{"compound": "Li₂CeVO₄", "space_group": "#119", "method": "r2SCAN+U shifted to the HSE06 gap", "refractive index at long wavelengths": 2.29, "electronic permittivity": 5.24, "refractive index at 589 nm": 2.96, "birefringence at long wavelengths": 0.129, "birefringence at 589 nm": 0.285, "onset of direct absorption at 1 per μm [eV]": 2.10}
{"compound": "CsCrP₂Se₃S₄", "space_group": "#5", "method": "r2SCAN+rVV10 shifted to the HSE06 gap", "refractive index at long wavelengths": 2.35, "electronic permittivity": 5.53, "refractive index at 589 nm": 2.52, "birefringence at long wavelengths": 0.228, "birefringence at 589 nm": 0.318, "Abbe number": 8.8}
{"compound": "ZrGeTeSe₃", "space_group": "#36", "method": "r2SCAN+rVV10 shifted to the HSE06 gap", "refractive index at long wavelengths": 3.33, "electronic permittivity": 11.1, "refractive index at 589 nm": 3.30, "birefringence at long wavelengths": 0.499, "birefringence at 589 nm": 1.078, "onset of direct absorption at 1 per μm [eV]": 1.21}
{"compound": "C₁₅H₁₅IN₂O₄", "space_group": "#9", "method": "r2SCAN+rVV10 shifted to the HSE06 gap", "refractive index at long wavelengths": 1.86, "electronic permittivity": 3.46, "refractive index at 589 nm": 1.97, "birefringence at long wavelengths": 0.448, "birefringence at 589 nm": 0.580, "Abbe number": 8.8}
{"compound": "SrCrF₅", "space_group": "#14", "method": "r2SCAN+U shifted to the HSE06 gap", "refractive index at long wavelengths": 1.46, "electronic permittivity": 2.14, "refractive index at 589 nm": 1.47, "birefringence at long wavelengths": 0.023, "birefringence at 589 nm": 0.024, "Abbe number": 73}
{"compound": "BaMn₂(PO₄)₂", "space_group": "#142", "method": "r2SCAN+U shifted to the HSE06 gap", "refractive index at long wavelengths": 1.75, "electronic permittivity": 3.07, "refractive index at 589 nm": 1.77, "birefringence at long wavelengths": 0.011, "birefringence at 589 nm": 0.012, "Abbe number": 60}
{"compound": "PdSnS₄", "space_group": "#10", "method": "r2SCAN+rVV10 shifted to the HSE06 gap", "refractive index at long wavelengths": 3.52, "electronic permittivity": 12.4, "refractive index at 589 nm": 4.26, "birefringence at long wavelengths": 0.296, "birefringence at 589 nm": 0.289, "onset of direct absorption at 1 per μm [eV]": 1.45}
{"compound": "Ag3Ga2AlSe6", "space_group": "I-4", "method": "r2SCAN shifted to the HSE06 gap", "refractive index at long wavelengths": 2.59, "electronic permittivity": 6.69, "refractive index at 589 nm": 2.89, "birefringence at long wavelengths": 0.045, "birefringence at 589 nm": 0.131, "onset of direct absorption at 1 per μm [eV]": 1.84}
{"compound": "C16H18RuS2", "space_group": "P-1", "method": "r2SCAN+rVV10 shifted to the HSE06 gap", "refractive index at long wavelengths": 1.96, "electronic permittivity": 3.83, "refractive index at 589 nm": 2.04, "birefringence at long wavelengths": 0.214, "birefringence at 589 nm": 0.250, "Abbe number": 14}
{"compound": "PuO₂(NO₃)", "space_group": "#44", "method": "r2SCAN+rVV10 shifted to the HSE06 gap", "refractive index at long wavelengths": 1.78, "electronic permittivity": 3.18, "refractive index at 589 nm": 1.82, "birefringence at long wavelengths": 0.121, "birefringence at 589 nm": 0.104, "Abbe number": 26}
{"compound": "TbAg(C2O4)(SO4)·H2O", "space_group": "C2/m", "method": "r2SCAN+rVV10 shifted to the HSE06 gap", "refractive index at long wavelengths": 1.68, "electronic permittivity": 2.84, "refractive index at 589 nm": 1.71, "birefringence at long wavelengths": 0.134, "birefringence at 589 nm": 0.139, "Abbe number": 47}
{"compound": "BaGaThN₃", "space_group": "#11", "method": "r2SCAN shifted to the HSE06 gap", "refractive index at long wavelengths": 2.39, "electronic permittivity": 5.69, "refractive index at 589 nm": 2.52, "birefringence at long wavelengths": 0.158, "birefringence at 589 nm": 0.190, "onset of direct absorption at 1 per μm [eV]": 2.88}